LaAl2 (lanthanum dialuminide) (P6/mmm) was studied in r2SCAN, where its rms electron velocity at the Fermi level equals 5.15 10⁵ m/s, its plasma frequency along the a axis equals 4.10 eV, its ω_p,b equals 4.10 eV and its Drude plasma frequency for E ∥ c equals 2.98 eV. Within r2SCAN, HfFeAl (Imma) is found to have an rms electron velocity at the Fermi level of 4.14 10⁵ m/s, a plasma frequency along the a axis of 4.11 eV, an ω_p,b of 3.05 eV and a Drude plasma frequency for E ∥ c of 4.41 eV. RuSi (ruthenium monosilicide) (Pnma) was studied in r2SCAN, where its rms electron velocity at the Fermi level equals 3.12 10⁵ m/s, its plasma frequency along the a axis equals 3.36 eV, its ω_p,b equals 3.59 eV and its Drude plasma frequency for E ∥ c equals 3.47 eV. Within r2SCAN, beta-molybdenum digermanide (I4/mmm) is found to have an rms electron velocity at the Fermi level of 5.15 10⁵ m/s, a plasma frequency along the a axis of 2.01 eV, an ω_p,b of 2.01 eV and a Drude plasma frequency for E ∥ c of 2.57 eV. Within r2SCAN, Hf11ZrNi12 (Imm2) is found to have an rms electron velocity at the Fermi level of 3.82 10⁵ m/s, a plasma frequency along the a axis of 3.12 eV, an ω_p,b of 4.09 eV and a Drude plasma frequency for E ∥ c of 3.39 eV. Within r2SCAN, ScPtAl (P-62m) is found to have an rms electron velocity at the Fermi level of 4.29 10⁵ m/s, a plasma frequency along the a axis of 3.57 eV, an ω_p,b of 3.57 eV and a Drude plasma frequency for E ∥ c of 5.66 eV. Within r2SCAN, ThIr (Cmcm) is found to have an rms electron velocity at the Fermi level of 6.82 10⁵ m/s, a plasma frequency along the a axis of 5.64 eV, an ω_p,b of 4.86 eV and a Drude plasma frequency for E ∥ c of 6.12 eV. Within r2SCAN, Ta3NbNi2 (Cmmm) is found to have an rms electron velocity at the Fermi level of 2.86 10⁵ m/s, a plasma frequency along the a axis of 4.00 eV, an ω_p,b of 3.16 eV and a Drude plasma frequency for E ∥ c of 3.42 eV. Within r2SCAN, Mo3Si4 (I4/mmm) is found to have an rms electron velocity at the Fermi level of 3.52 10⁵ m/s, a plasma frequency along the a axis of 2.33 eV, an ω_p,b of 2.33 eV and a Drude plasma frequency for E ∥ c of 2.37 eV. Within r2SCAN, TaCoSi (Pnma) is found to have an rms electron velocity at the Fermi level of 2.23 10⁵ m/s, a plasma frequency along the a axis of 1.18 eV, an ω_p,b of 1.75 eV and a Drude plasma frequency for E ∥ c of 1.45 eV. Co4GaAl3 (Im-3m) was studied in r2SCAN, where its rms electron velocity at the Fermi level equals 6.38 10⁵ m/s, its plasma frequency along the a axis equals 4.25 eV, its ω_p,b equals 4.25 eV and its Drude plasma frequency for E ∥ c equals 4.25 eV. Ni7Si (Fm-3m) was studied in r2SCAN, where its rms electron velocity at the Fermi level equals 2.73 10⁵ m/s, its plasma frequency along the a axis equals 4.07 eV, its ω_p,b equals 4.07 eV and its Drude plasma frequency for E ∥ c equals 4.07 eV.